Computed values

reaction Ir(MeCp)(cod)* → Ir(cod)* + (MeCp)* on Ir(100), cod: 1,5-cyclooctadiene; r²SCAN+rVV10//rev-vdW-DF2 (remark: this method puts whole depositions too far uphill); reaction energy (each species adsorbed separately) -4.36 eV
elementary reaction HfCl4(ads) + SiH3(ads) → HfCl3(ads) + SiH3Cl(ads) on the Si-terminated (210) surface of HfSi in the b < c < a setting; r²SCAN+rVV10//rev-vdW-DF2 (remark: this method puts whole depositions too far uphill); reaction energy (each species adsorbed separately) 0.53 eV
reaction AlH(CH3)2* → Al(CH3)2* + H* on Al-terminated RuAl(100) precovered with 2.5 (EtCp) per nm², A = 1.61 nm²; optB88-vdW//rev-vdW-DF2 (remark: this method puts whole depositions too far uphill; the layer rearranges into a higher form than its reference, and a lower one may exist; an adsorbed state may be short-lived; the search may have missed a lower arrangement of the layer); reaction energy (each species adsorbed separately) 0.98 eV
reaction Al(Me-amd)Cl* → AlCl* + Me-amd* on Al/Cu-terminated θ-CuAl2(101), Me-amd: N,N'-dimethylacetamidinate; rev-vdW-DF2 (remark: this method puts whole depositions too far uphill); reaction energy (each species adsorbed separately) 0.30 eV
Ta(110) with its terrace covered by 0.8 F per nm², etch step *TaOF + *F → TaOF2(g) (the Ta is an adatom, and takes F from the terrace), cell area 1.23 nm²; r²SCAN+rVV10 (remark: not checked against measurements); reaction energy (to the adsorbed product in its lowest form found) 0.32 eV
hydrogen loss from adsorbed CH3CH2CH2 (CH3CH2CH2* → CH3CH2CH* + H*) on the Mo/Si-terminated (110) slab of tetragonal MoSi2; rev-vdW-DF2 (remark: not checked against measurements); reaction energy (each species adsorbed separately) -0.08 eV
fluorine-assisted activation HI* + F* → HF* + I* on Rh(111) precovered with 11.9 F per nm², A = 1.01 nm²; rev-vdW-DF2 (remark: not checked against measurements; an adsorbed state may be short-lived); reaction energy (each species adsorbed separately) -2.89 eV
GeS2 glass, reaction S-S + H2 → S-H + H-S of one molecule with one S-S bond, at one 2.05 Å bond picked for a low transition state and as typical, with the attacked S bonded to 1 S and 1 Ge, and the leaving S to 1 S and 1 Ge at an angle of 100° to the bond; r²SCAN on r²SCAN+rVV10 geometries (remark: the same calculation in r2SCAN+rVV10 missed its lab check on reaction energies; a learned potential made the glass; includes a lasting rearrangement of the glass); reaction energy (from the free gas and the empty glass, negative if favourable) -0.38 eV
isomerization of cyclic CCHCHCHCH(ads) to CHCHCHCCH(ads) over Co/Si-terminated CoSi2 (110); optB88-vdW//rev-vdW-DF2 (remark: not checked against measurements); reaction energy (each species adsorbed separately) -0.43 eV
reaction RuO(cymene)* → Ru(cymene)* + O* on Ru(10-15) precovered with 8.9 O per nm², 1.69 nm² cell, cymene: p-cymene; RPBE//rev-vdW-DF2 (remark: this method puts whole depositions too far uphill; the layer rearranges into a higher form than its reference, and a lower one may exist; the layer rearranges into a lower form than its reference; the layer has a lower arrangement that the search missed; the search may have missed a lower arrangement of the layer); reaction energy (each species adsorbed separately) -0.77 eV
SiH2I2* scission to SiH2I* + I* on Si-terminated TaSi2 (10-12) precovered by 6.5 I nm⁻², A = 1.53 nm²; optB88-vdW//rev-vdW-DF2 (remark: not checked against measurements; the surface itself rearranges; an adsorbed state may be short-lived; it may split as it lands; the layer rearranges into a higher form than its reference, and a lower one may exist; the search may have missed a lower arrangement of the layer); reaction energy (each species adsorbed separately) 1.61 eV
otherwise H-covered Ge(001)-2×1, reaction CH3* + H* → CH4(g) (recombinative desorption) at facing atoms of two dimer rows (Ge-CH3 and Ge-H), 2.56 nm² cell; r²SCAN+rVV10 (remark: not checked against measurements); reaction energy (to the separated products) 1.33 eV; reaction energy (to the adsorbed products, before desorption) 1.18 eV; desorption energy of the gaseous product 0.15 eV
AlH(CH3)2* → AlH(CH3)* + CH3* on the (111) face of Al3Sc, Al/Sc-terminated, with 8.6 Br nm⁻² preadsorbed, A = 1.16 nm²; optB88-vdW//rev-vdW-DF2 (remark: this method puts whole depositions too far uphill; an adsorbed state may be short-lived); reaction energy (each species adsorbed separately) 0.79 eV
the reaction CH2NH* → CH2* + NH* on Si/Ti-terminated Ti5Si3(0001); RPBE//rev-vdW-DF2 (remark: not checked against measurements; the program warned about an electronic state); reaction energy (each species adsorbed separately) -1.49 eV
hydrogenated amorphous silicon carbonitride (SiCN:H) with 21% H (modelled as Si46N32C26H28), reaction Si-C + H2 → Si-H + H-C of one molecule with one Si-C bond, at one 2.03 Å bond picked for a low transition state, with the attacked Si bonded to 2 N and 2 C, and the leaving C to 4 Si at angles of 112°, 121° and 131° to the bond; r²SCAN on r²SCAN+rVV10 geometries (remark: the same calculation in r2SCAN+rVV10 missed its lab check on reaction energies; the glass is a bond-switching model; this glass's gap and easiest reactions may be those of defects); reaction energy (from the free gas and the empty glass, negative if favourable) -0.35 eV
CHCNH(ads) → CCNH(ads) + H(ads) on the Pt(111) surface; r²SCAN+rVV10//rev-vdW-DF2 (remark: not checked against measurements); reaction energy (each species adsorbed separately) -0.03 eV
reaction Al(CH3)* → Al* + CH3* on Al/Rh-terminated RhAl(110) precovered with 4.0 Cl per nm², A = 1.01 nm²; r²SCAN+rVV10//rev-vdW-DF2 (remark: this method puts whole depositions too far uphill; the layer rearranges into a higher form than its reference, and a lower one may exist; an adsorbed state may be short-lived); reaction energy (each species adsorbed separately) 1.67 eV
CHCHCC* → C2H2* + C2* on the Al/Cu-terminated η2-CuAl(001) surface, indexed with b < c < a; r²SCAN+rVV10//rev-vdW-DF2 (remark: not checked against measurements); reaction energy (each species adsorbed separately) 0.34 eV
the reaction H2* → 2 H* on Si-terminated NiSi2(111) precovered with 7.8 Cl per nm², 1.15 nm² cell; RPBE//rev-vdW-DF2 (remark: not checked against measurements); reaction energy (each species adsorbed separately) 0.54 eV
reaction Ni(tmeda)Cl2* → Ni(CH3N(CH3)CH2CHN(CH3)CH3)Cl2* + H* on Al-terminated NiAl(100), tmeda: tetramethylethylenediamine; r²SCAN+rVV10//rev-vdW-DF2 (remark: this method puts whole depositions too far uphill; may be bound too weakly, as this method favours another spin); reaction energy (each species adsorbed separately) -0.36 eV
AlClF2(ads) → AlF2(ads) + Cl(ads) on Al-terminated Ni2Al3(10-11); r²SCAN+rVV10//rev-vdW-DF2 (remark: this method puts whole depositions too far uphill); reaction energy (each species adsorbed separately) 0.29 eV
α-cristobalite SiO2(101) with 4.9 single silanols per nm², reaction O-H* + SiMe3(NHSiMe3) + MeNH2 → O-SiMe3* + SiMe3(NH2) + MeNH2 (first ligand exchange), 1.63 nm² cell; HSE06-D3(BJ)//r²SCAN+rVV10 (remark: not checked against measurements; the by-product is still bonded); reaction energy (from the separated reactants to the adsorbed products, before desorption) -0.92 eV; desorption energy of both gaseous products 0.13 eV
the reaction SiCl3F* → SiCl2F* + Cl* on Si-terminated ZrSi2(021) (axes c < a < b); rev-vdW-DF2 (remark: not checked against measurements); reaction energy (each species adsorbed separately) -1.59 eV
phosphosilicate glass with one P to eight Si (modelled as Si32P4O74), reaction P-O + CH3OH → P-OCH3 + H-O of one molecule with one P-O bond, mean over 3 typical bonds; rev-vdW-DF2 on r²SCAN+rVV10 geometries (remark: the same calculation in r2SCAN+rVV10 missed its lab check on reaction energies; the glass is a bond-switching model; at some sites the search may have missed a lower form); reaction energy (from the free gas and the empty glass, negative if favourable) 0.43 eV